{"formula": "CdO", "sg": "Fm-3m", "xc": "r²SCANh", "net moment [μB/atom]": 0.0}
{"formula": "MgIn2Te2S2", "sg": "R-3m", "xc": "HSE06+D3", "net moment [μB/atom]": 0.0}
{"formula": "Zn2MgO3", "sg": "Imm2", "xc": "r²SCANh", "net moment [μB/atom]": 0.0}
{"formula": "CaSrSi3", "sg": "Cmcm", "xc": "r2SCAN", "net moment [μB/atom]": 0.0}
{"formula": "Rh2BaSi9", "sg": "C2/c", "xc": "r2SCAN", "net moment [μB/atom]": 0.0}
{"formula": "ZrPtGe", "sg": "Pnma", "xc": "r2SCAN", "net moment [μB/atom]": 0.0}
{"formula": "NbScSi", "sg": "Pnma", "xc": "r2SCAN", "remark": "the magnetic order is undecided", "net moment [μB/atom]": 0.2}
{"formula": "β-thallium(I) orthovanadate", "xc": "HSE06", "net moment [μB/atom]": 0.0}
{"formula": "SrNi4Cu8", "sg": "I4/mmm", "xc": "r2SCAN", "net moment [μB/atom]": 0.0}
{"formula": "Sc3LaSe6", "sg": "P2_1/m", "xc": "r²SCAN+rVV10", "net moment [μB/atom]": 0.0}
{"formula": "LaZrN2", "sg": "R-3m", "xc": "r2SCAN", "net moment [μB/atom]": 0.0}
{"formula": "Hf7CrO16", "sg": "P1", "xc": "r²SCAN0", "remark": "the magnetic order is undecided", "net moment [μB/atom]": 0.1}
{"formula": "NaAgGe", "sg": "Imm2", "xc": "r2SCAN", "net moment [μB/atom]": 0.0}
{"formula": "NpAs2 (neptunium diarsenide)", "sg": "P4/nmm", "xc": "r²SCAN+rVV10", "net moment [μB/atom]": 0.0}
{"formula": "CuAlGeSe4", "sg": "I-4", "xc": "r2SCAN", "net moment [μB/atom]": 0.0}
{"formula": "Hf2B3", "sg": "R-3m", "xc": "r²SCAN+rVV10", "net moment [μB/atom]": 0.0}
{"formula": "Ni3Ta4", "sg": "P6/mmm", "xc": "r2SCAN", "net moment [μB/atom]": 0.0}
{"formula": "Ca12CrV7O32", "sg": "P1", "xc": "r2SCAN", "remark": "the magnetic order is undecided", "net moment [μB/atom]": 0.0}
{"formula": "In7AgSi4F24", "sg": "P-43m", "xc": "PBE0", "net moment [μB/atom]": 0.0}
{"formula": "NiAs-type platinum monobismuthide", "sg": "P6_3/mmc", "xc": "r2SCAN", "net moment [μB/atom]": 0.0}
{"formula": "In4Se3 (tetraindium triselenide)", "sg": "Pnnm", "xc": "r2SCAN", "net moment [μB/atom]": 0.0}
{"formula": "ordered Ba0.25Sr0.75TiO3", "sg": "P4/mmm", "xc": "HSE06", "net moment [μB/atom]": 0.0}
{"formula": "3R-WS2", "sg": "R3m", "xc": "r²SCAN+D4", "net moment [μB/atom]": 0.0}
{"formula": "Zr2Ga3C4", "sg": "P63/mmc", "xc": "r2SCAN", "net moment [μB/atom]": 0.0}
{"formula": "Nb3TeI3Cl4", "sg": "P3m1", "xc": "rev-vdW-DF2", "net moment [μB/atom]": 0.0}
{"formula": "CdSr2O3", "sg": "Immm", "xc": "r2SCAN", "net moment [μB/atom]": 0.0}
{"formula": "Zn15PbGe16O48", "sg": "R3", "xc": "r²SCANh", "net moment [μB/atom]": 0.0}
{"formula": "CrB-type YCo", "sg": "Cmcm", "measured": "YCo (amorphous): saturation moment per atom 0.3 μB (film, 4.2 K)", "xc": "r2SCAN", "net moment [μB/atom]": 0.0}
{"formula": "Ni9Hf2Mg", "sg": "R-3m", "xc": "r2SCAN", "net moment [μB/atom]": 0.1}
{"formula": "Be16TiSi15As32", "sg": "I-4", "xc": "r²SCANh", "net moment [μB/atom]": 0.0}
{"formula": "Al2AgY", "sg": "Cmcm", "xc": "r2SCAN", "net moment [μB/atom]": 0.0}
{"formula": "BeZn2O3", "sg": "Imm2", "xc": "r²SCAN+rVV10", "net moment [μB/atom]": 0.0}